formula; case; theory; remark; greatest force pulling the departing fragment back [eV/Å]; rise of the departing fragment at the greatest force [Å]
rearranged form of amorphous HfO2 with F, then modified (O replaced by 2 F: 5.0 per nm²); recoil ejection of HfF5 from the surface, kick along the outward normal to the group HfF5 as a whole with ligands that it shared with its neighbours, which has 2 Hf-F and 4 F-Hf bonds to the surface and whose Hf lies 1.82 Å below the highest atom, 1.19 nm² cell at 0 K, one trajectory after a recoil of 7.741 eV, the departing fragment being the kicked atoms with any ligands that hung on them, less any that have broken away; r2SCAN molecular dynamics; "may be off, as the trajectory didn't conserve energy well; a learned potential made the glass"; 5.95; 0.51